- cubic SnTi3 [Pm-3m, No. 221], Al-on-Sn substitution (Al_Sn), 1 in 8: DFT (r2SCAN) energy of substitution 0.15 eV
- orthorhombic AlCa2Cu4Ge3 [C222, No. 21], Mn-on-Cu substitution (Mn_Cu) (site 3 of 3), 1 in 12: hybrid DFT (HSE06) energy of substitution 0.63 eV
- rhombohedral Al8Mn5 [R3m, No. 160], Cu-on-Al substitution (Cu_Al) (next to 8 Al and 4 Mn), 1 in 16: DFT (PBEsol) (remark: doubtful) energy of substitution 0.22 eV
- monoclinic AlCuSeTe [Cc, No. 9], P-on-Te substitution (P_Te), 1 in 10: rVV10 (remark: doubtful: it includes the strain energy of another functional's geometry) energy of substitution 0.31 eV
- tetragonal Al5CaRh [P4/mmm, No. 123], Na-on-Ca substitution (Na_Ca), 1 in 4: WC (remark: doubtful: it includes the strain energy of another functional's geometry) energy of substitution 1.70 eV
- trigonal GePdSc [P31m, No. 157], Pb-on-Ge substitution (Pb_Ge) (next to 6 Pd and 3 Sc), 1 in 9: OFR2 (remark: doubtful: it includes the strain energy of another functional's geometry) energy of substitution 1.20 eV
- L10 AuCu, Sc-on-Cu substitution (Sc_Cu), 1 in 16: PET-OMat-S (machine-learned potential) energy of substitution -1.55 eV
- In2SnGeTe4 [P2/m], Sb substituting for Ge, 1 in 4: DFT (PBEsol) energy of substitution -0.01 eV
- Zr3Ti5N8 [F222], B substituting for N (site 2 of 5), 1 in 16: DFT (LDA) (remark: doubtful: it includes the strain energy of another functional's geometry) energy of substitution 3.32 eV
- monoclinic PtRb2Te2 [C2/m, No. 12], Bi-on-Pt substitution (Bi_Pt), 1 in 7: DFT (r2SCAN) energy of substitution 1.15 eV
- CaY2ZrO6 [R3], La substituting for Y (site 2 of 2), 1 in 8: hybrid DFT (HSE06) (remark: doubtful: it includes the strain energy of another functional's geometry) energy of substitution 0.51 eV
- Ti4W4C5 [R3m], V substituting for Ti (3-fold site), 1 in 8: r2SCAN+SOC energy of substitution 0.82 eV
- orthorhombic Ga3La4Ni [Pmm2, No. 25], Zr-on-La substitution (Zr_La) (9-fold site), 1 in 16: SOGGA (remark: doubtful: it includes the strain energy of another functional's geometry) energy of substitution 0.39 eV
- AsS [P212121], Cl substituting for S (site 1 of 2), 1 in 16: optB88-vdW (remark: doubtful: it includes the strain energy of another functional's geometry) energy of substitution -0.18 eV
- Ta4WTiC6 [P3m1], Nb substituting for Ta (site 2 of 4), 1 in 16: r2SCAN+SOC (remark: doubtful: it includes the strain energy of another functional's geometry) energy of substitution -0.10 eV
- L12 NbRu3 [Pm-3m, No. 221], Si-on-Ru substitution (Si_Ru), 1 in 24: r2SCAN+rVV10 (remark: doubtful) energy of substitution -1.33 eV